Simulation summary

r2SCAN+rVV10//rev-vdW-DF2 gives cyclo[C(C(C)(CH3))CHCHC(CO)CHCH] adsorbed on Ru(10-11) (remark: the same calculation in rev-vdW-DF2 missed its lab check) a formation energy relative to CH4(g), H2O(g) and H2(g) of 8.56 eV. optB88-vdW//rev-vdW-DF2 predicts that cyclic CH2CH2CH2CHCHCH adsorbed on the Mo(321) surface (remark: the same calculation in rev-vdW-DF2 missed its lab check) has a ΔE_form (ref. CH4(g) and H2(g)) of 3.38 eV. r²SCAN gives the O-site F dopant in a-InGaZnO4 (on O site, pre-defect bond distances 1.83 Å to Ga and 2.11/2.18/2.27 Å to In, E_C − E_F = 0, w.r.t. ½F2 and ½O2) (remark: a learned potential made the glass; not checked against measurements; one site in one model; in a larger cell the conduction band may take its electrons; includes a lasting rearrangement of the glass) a defect formation energy E^f[X^q] for q = -1 of 1.13 eV. r2SCAN+rVV10//rev-vdW-DF2 predicts that NH2NH* on F-precovered Rh(111), 11.9 F nm⁻² (supercell area of 1.01 nm²) (remark: the same calculation in rev-vdW-DF2 missed its lab check on clean surfaces; the slab's lower magnetic state isn't used) has a ΔE_form (ref. NH3(g) and H2(g)) of -0.27 eV and an E_ads − E_ads(clean surface), positive if weaker of -0.70 eV. RPBE//rev-vdW-DF2 predicts that atomic O adsorbed on Si-terminated C49-TiSi2(021) (axes a < c < b) (remark: the same calculation in rev-vdW-DF2 missed its lab check) has a ΔE_form (ref. H2O(g) and H2(g)) of -0.88 eV. RPBE//rev-vdW-DF2 gives atomic H adsorbed on Ni/Si-terminated NiSi(111) precovered with 1.9 (Cp) per nm² (supercell area of 1.54 nm²) (remark: the same calculation in rev-vdW-DF2 missed its lab check on clean surfaces) an E_f [reference species: H2(g)] of -0.59 eV. r2SCAN+rVV10//rev-vdW-DF2 predicts that N(CH3)2 adsorbed on the Ir(111) surface (remark: the same calculation in rev-vdW-DF2 missed its lab check) has a formation energy relative to CH4(g), NH3(g) and H2(g) of 1.20 eV. r²SCAN predicts that interstitial H near the interface of amorphous Al2O3 on amorphous In3GaZn2O8 (2.8 Å into the amorphous In3GaZn2O8 from interface 1, bonded to 1 O at charge +1, bonded to 1 In + 1 Zn at charge -1, Fermi level at the VBM of amorphous In3GaZn2O8, against H2 molecules) (remark: one site in one model; its depth differs with its charge; not checked against measurements) has an E^f (q = +1) of -1.83 eV.